Computed values

amorphous Si3N4 with 4.3 NH2 and 4.3 NH per 100 Å² of surface, reaction N-H* + WF6 → N-WF5* + HF, surface cell area 1.16 nm², p = 10 Pa; transition-state theory on r²SCAN+rVV10 (remark: this method missed its lab check on sticking probabilities; its edge-sharing tetrahedra may be unusually reactive; one patch of a glass that a learned potential made; the saddle may be that of another motion; the slab has a lower form); log10(k_rev/s⁻¹) at 250 °C: 12.5; log10 of the reaction probability per impingement at T = 250 °C: -0.2
the second transition state in the aqueous cleavage of the Si-O bond of Si(NH2)(OH)2-OSiH3 (a cluster model of silicon oxynitride) by acid hydrolysis with H3O⁺, 3 further explicit waters, etchant at 1 mol/L, associative path; at this point: H transfer; ωB97M-V/SMD//B3LYP-D4; Wiberg bond index of the Si–O bond to the leaving group: 0.69; charge of the central Si in Knizia's intrinsic atomic orbital scheme: 1.88 e; IAO atomic charge on the departing O atom: -1.02 e
elementary step CH3NC(CH2)N* + * → CH2CN* + CH3N* on Al-terminated RuAl(100); optB88-vdW//rev-vdW-DF2 (remark: the same calculation in rev-vdW-DF2 missed its lab check); activation energy from the adsorbed reactant: 1.26 eV
an isolated pair of neutral Tc and Sb atoms, lowest electronic state found; scalar-relativistic r²SCAN; highest occupied orbital eigenvalue εH at 2.4 Å: -4.14 eV
one Ag atom adsorbed on suspended graphene with an SW(55-77) defect; r²SCAN+rVV10 (remark: not checked against measurements; the atom heals the defect); through-sheet diffusion barrier from where the atom lands: 5.48 eV
one Ru atom adsorbed on 6% biaxially tensile-strained free-standing pristine monolayer 1H-WSe2, where the atom settles on the sheet; r²SCAN+rVV10; QB(Ru): 0.23 e; μ_Ru (Hirshfeld): 1.57 Bohr magnetons; total magnetic moment: 2 Bohr magnetons; shortest Ru-Se distance: 2.43 Å; shortest Ru-W distance: 2.62 Å
Mg on Si's site in free-standing monolayer MoSi2N4; dielectric-dependent range-separated hybrid r²SCAN (remark: such values missed their lab check); (0/1-) thermodynamic transition level above the valence band edge: 0.84 eV; (0/1-) thermodynamic transition level below the conduction band edge: 2.01 eV; (0/-1) charge transition level relative to the vacuum level: -5.19 eV
reaction intermediate on the gas-phase addition pathway from WOF4 and BH3 to WH(BH2O)F4, singlet state, after bond formation but before bond cleavage; ωB97X-D3(BJ); entropy with respect to the infinitely separated reactants (298 K, 1 bar): -144.0 J/(mol K); additional inter-reactant W–B bond distance: 2.44 Å; MBO of the extra W–B bond between the two reactants: 0.29; sum of Hirshfeld atomic charges Σq over the fragment from reactant 1: 0.09 e